Computed values

crystal	case	theory	remark	result
gaseous hafnium tetraiodide (HfI4)	Hf atom (bonded to 4 I), isolated molecule	r2SCAN ΔSCF on r2SCAN+rVV10 geometries	its lab check passed, but lacked some of these elements; less sure for a transition metal in a compound	core-level Hf 4f7/2 binding-energy shift (relative to Hf bonded to 4 Cl in gaseous HfCl4) -0.98 eV; initial-state part of the Hf 4f7/2 shift (relative to Hf bonded to 4 Cl in gaseous HfCl4) -0.07 eV; final-state (screening) part of the Hf 4f7/2 shift (relative to Hf bonded to 4 Cl in gaseous HfCl4) -0.91 eV
the aqueous cleavage of the Ge-O bond of Ge(OH)2F-OGe(OH)3 (a cluster model of GeO2) by HCl	3 further explicit waters, etchant at 1 mol/L, its parts already together, associative path	PBE0-D3(BJ)/SMD//B3LYP-D4	this method missed its lab check	Gibbs energy of the product complex relative to the separated reactants (25 °C) 6.1 kJ/mol
baddeleyite (O2Zr)	point defect H_i, ground-state configuration in each charge state	HSE06	it may have changed its form; not checked against measurements	change in formation energy at -2% biaxial strain in the (001) plane (charge -1, Fermi level at the valence band top) 159 meV
4H-CSi	B_C-O_i complex, 4H polytype, charge +2, spin 1/2, on the quasi-cubic site of C, about Cs symmetry, nucleus: Si with 4 C at 1.85 to 1.89 Å, 4.46 Å from the atom with the most spin, mean of 2 alike	DD-PBE0 on HSE06 geometries	the isotropic part lacks core polarization	isotropic ²⁹Si hyperfine coupling a -5.62 MHz; axial ²⁹Si hyperfine coupling b (A∥ = a + 2b) -2.27 MHz
Si substituting for Mo at the Σ5 (310)[001] symmetric tilt grain boundary in bcc Mo	0 K tensile test normal to the grain boundary with no lateral cell relaxation, one Si atom for every 0.31 nm² of boundary, 52-site bicrystal model measuring 5.2 Å in its narrowest direction with a boundary every 13 Å	PBEsol	not checked against measurements; too small to tell from the scatter between runs	change in the ideal tensile strength from the clean boundary's -4.3 %
(10-10)-oriented 180° domain wall in MgS with the wurtzite structure	zigzag domain wall with the IDB* atomic structure	r2SCAN+rVV10	not checked against measurements	wall energy 90.6 mJ/m²; barrier for the whole wall to move one step 190.9 mJ/m²; field that removes the barrier for the whole wall to move at 0 K 21 MV/cm; change in polarization across the wall 109.3 μC/cm²
N_O + F near the interface of amorphous Al2O3 on amorphous InGaZnO4	within non-crystalline InGaZnO4, 2.5 Å from interface no. 1	TASK	one site in one model; a metastable level in HSE06; the glass itself may hold the carrier; includes a wider rearrangement of the stack; the same calculation in HSE06 missed its lab check	transition level above valence band of amorphous InGaZnO4 (+1/0) 0.87 eV
free-standing α-Al2O3(0001) slab (corundum, R-3c) with 8 cation layers	indexed using lattice parameters 4.8, 4.8 and 13.0 Å, applied biaxial strain of -2%, nothing adsorbed	one-shot HSE06 on r2SCAN+rVV10 orbitals and geometries	not checked against measurements; the k-mesh can miss a band edge	ionisation energy (mean of both faces) 7.02 eV; electron affinity (mean of both faces) 1.14 eV; computed band gap (counting any surface states) 5.88 eV
Si2Cl6 adsorbed on bare Si(100), with buckled dimers (p(2×2))	coverage 0.85 per nm², intact	HSE06-D3//r2SCAN+rVV10	the same calculation in r2SCAN+rVV10 missed its lab check; at best metastable, as a reacted form is lower in r2SCAN+rVV10	adsorption energy (negative if bound) -1.48 eV
wurtzite AlN (0001) slab model (space group P63mc, 6 cation layers, no substrate)	2×2 in-plane supercell, A = 33 Å², 4 NH2⁻ added to the positive termination and an equal number of H⁺ to the negative one	r2SCAN+rVV10	not checked against measurements	effective coordination number in cation layer 1 (counted from the polarization's positive face) 4.0; effective coordination number in cation layer 2 (counted from the polarization's positive face) 4.0; effective coordination number in cation layer 3 (counted from the polarization's positive face) 4.0; effective coordination number in cation layer 4 (counted from the polarization's positive face) 4.0; effective coordination number in cation layer 5 (counted from the polarization's positive face) 4.0; effective coordination number in cation layer 6 (counted from the polarization's positive face) 4.0
α-cristobalite SiO2(101) surface with a coverage of 4.9 F/nm²	etch step (*O)2SiF2 + CHF3(g) → (*O)SiF3 + *OCHF2 (CHF3 breaking the Si-O back bond; once the site has reacted with 1 HF), 1.63 nm² supercell	r2SCAN+rVV10	-	zero-point correction to the activation barrier (from the adsorbed state) -0.04 eV; zero-point correction to the transition-state energy (relative to the separated reactants) -0.02 eV; zero-point correction to the adsorption energy before reaction 0.02 eV; zero-point correction to the reaction energy (from the separated reactants to the product) 0.04 eV
reaction WH2Cl4(g) → WH2Cl3(g) + Cl(g)	-	CCSD(T)//ωB97X-D3(BJ)	not checked against measurements; a structure keeps a stray imaginary mode	bond dissociation energy at 0 K 2.67 eV